formula & symmetry & experiment & functional & incompressibility [GPa] \\
\hline
rutile TaO₂ & P4₂/mnm & - & r2SCAN+rVV10 & 275 \\
B8 BeSe & - & BeSe (F-43m): bulk modulus 92.2 GPa & r2SCAN+rVV10 & 94 \\
Bi₂FeCrO₆ & P2₁ & - & r²SCAN & 116 \\
CaSm₂Ni₂ & R3̄m & - & r²SCAN & 37 \\
TmScRh₂Te₂ & P4̄m2 & - & r2SCAN+rVV10 & 121 \\
SrSbSe2F & Pca21 & - & r2SCAN+rVV10 & 28 \\
ordered Ga₀.₅Al₀.₅P & Cm & - & r²SCAN & 76 \\
VMoO₅F & Pc & - & r2SCAN+U & 36 \\